Simulation summary

formula  space group  case  method  remark  result  measured
Mg3NiF8  P2/m  O substituting for F (site 2 of 4), 6.25% O  revPBE  -  net spin moment of the cell 5 μB; largest spin moment on one atom 1.727 μB  -
Sn₃Se₂S₄  P-1  atomically thin sheet, layer number N = 1  PBE+D3(BJ)  doubtful  mean electron effective mass 0.36 m_e  -
Pb6SiO8  P63mc  -  HSE06@PBE  -  calculated widest gap near the Fermi level 3.232 eV; calculated gap between filled and empty levels 3.232 eV  -
GaAuLi₂  F-43m  -  r²SCAN+SOC  doubtful: it includes the strain energy of another functional's geometry  formation energy -0.55 eV/atom  -
(110)-oriented B2 ruthenium aluminide surface  Pm-3m  8.4-Å-thick slab  r2SCAN meta-GGA  -  work function 4.72 eV  -
(001)-oriented niobium surface  Im-3m  8.2-Å-thick slab  WC  doubtful: it includes the strain energy of another functional's geometry  surface energy 2.58 J/m2  Nb (Im-3m): mean surface energy 2.1 J/m² (high temperature, near melting point)
Ti₂N₂ClBr  Pmm2  -  HSE06 hybrid DFT  -  calculated band gap 1.59 eV  -
ZnMgSSe  P3m1  neutral Mg self-interstitial (Mgᵢ), supercell size: 36 atoms, reference: pure elements  PET-OMat-S (machine-learned potential)  -  formation energy 0.99 eV  -